First-principles data

ZrHf3O8 (C222) by rSCAN (remark: doubtful) -> directionally averaged hole effective mass (harmonic mean) 1.923 m_0
FeGa3 (P42/mnm), +2.4% biaxial strain in the (001) plane, other dimensions held by GGA-PBEsol -> directionally averaged hole effective mass (harmonic mean) 1.201 m_0, energy relative to the unstrained structure 15.11 meV/atom, average of the two in-plane principal stresses (tension taken as positive) 6.184 GPa
In2Ga2SSe3 (#156), (0001) plane strained biaxially by -1% by PBE+D3(BJ) -> directionally averaged hole effective mass (harmonic mean) 0.335 m_0, energy relative to the unstrained structure 1.665 meV/atom, average of the two in-plane principal stresses (tension taken as positive) -0.955 GPa
WSeTe, two-dimensional crystal, ε_biax = +1% in plane by WC -> directionally averaged hole effective mass (harmonic mean) 0.518 m_0
Ga4TeSeS2 (#156) by PBE+D3(BJ) (remark: doubtful: the gap is so narrow that the bands may be inverted) -> directionally averaged hole effective mass (harmonic mean) 0.247 m_0
HfGe2Si3N8 (C2) by r²SCAN (remark: doubtful) -> directionally averaged hole effective mass (harmonic mean) 1.583 m_0
InAl2Sb3 (#156) by PBEsol+D3 -> directionally averaged hole effective mass (harmonic mean) 0.127 m_0
LuGaAl2O6 (R3), +2.4% biaxial strain in the (10-10) plane by PBE+D3 (remark: doubtful) -> directionally averaged hole effective mass (harmonic mean) 2.916 m_0
YScGaN3 (#156), in the YScInN3 lattice by PW91 -> directionally averaged hole effective mass (harmonic mean) 0.610 m_0
SnSi5C6 (#146), (0001) plane strained biaxially by -0.8% by GFN1-xTB (tight binding) -> directionally averaged hole effective mass (harmonic mean) 1.030 m_0, energy relative to the unstrained structure 2.143 meV/atom, average of the two in-plane principal stresses (tension taken as positive) -3.768 GPa
YGaSc2Al2N6 (C2) by GGA-PBE -> directionally averaged hole effective mass (harmonic mean) 0.649 m_0
LaBi2FeO6 (#146) by GGA-PBE (remark: doubtful) -> directionally averaged hole effective mass (harmonic mean) 1.992 m_0
Sc3In3GaN7 (#160), (0001) plane strained biaxially by +1.5% by GGA-PBEsol -> directionally averaged hole effective mass (harmonic mean) 0.470 m_0, energy relative to the unstrained structure 6.764 meV/atom, average of the two in-plane principal stresses (tension taken as positive) 6.333 GPa
LiAuCl2 (#166), in the LiAgCl2 lattice by GGA-PBE -> directionally averaged hole effective mass (harmonic mean) 0.992 m_0
InGaN2 (#31) by GGA-PBEsol (remark: doubtful) -> directionally averaged hole effective mass (harmonic mean) 0.127 m_0
CdH2O2, sheet by r²SCAN (remark: doubtful) -> directionally averaged hole effective mass (harmonic mean) 1.315 m_0